First-principles data

r2SCAN-L gives neutral v_Pd (site 2 of 3) in Mo1 Pd5 (space group Cmmm, No. 65) (36-site supercell) a DOS within ~0.4 eV of E_F of 0.945 states/eV per atom.
BEEF-vdW gives YbNi2Si2 (space group I4/mmm) a DOS within ~0.4 eV of E_F of 0.615 states/eV per atom.
DFT-PBEsol predicts that Al4 In3 Mg1 Sr2 (space group P-4m2, No. 115) has a DOS within ~0.4 eV of E_F of 0.287 states/eV per atom.
DFT (r2SCAN) gives neutral Va_Se (next to 3 Mn) in Ga1 Mn3 Se8 V1 (space group R3m, No. 160) (26-site supercell) a DOS within ~0.4 eV of E_F of 0.412 states/eV per atom, a near-E_F spin polarization of 95.26 %, a total magnetization of the cell of 27.96 Bohr magnetons and a maximum atom-resolved spin moment of 4.045 Bohr magnetons.
WC gives Fe6 P4 Zr1 (space group P-6m2, No. 187) a DOS within ~0.4 eV of E_F of 0.707 states/eV per atom.
DFT (r2SCAN) predicts that ordered Mo₀.₅W₀.₅Ru₂Ni₂ (space group Amm2, No. 38) has a DOS within ~0.4 eV of E_F of 1.186 states/eV per atom, a Voigt–Reuss–Hill shear modulus of 108.8 GPa, a Hill-averaged Young's modulus of 288.6 GPa, a ΔE_mix vs. I4mm MoRu₂Ni₂ and I4mm WRu₂Ni₂ of -0.444 meV/atom, a Hill-averaged Poisson ratio of 0.326 and an isotropic aggregate V_P of 5.947 km/s.
r2SCAN+rVV10 predicts that neutral v_Sn (9-fold site) in Ni1 Sn5 Y3 (space group P31m, No. 157) (27-site supercell) has a DOS within ~0.4 eV of E_F of 0.552 states/eV per atom.
rVV10 gives neutral v_Mo in Mo1 Se4 Sn1 (space group Cm, No. 8) (36-site supercell) a DOS within ~0.4 eV of E_F of 0.447 states/eV per atom.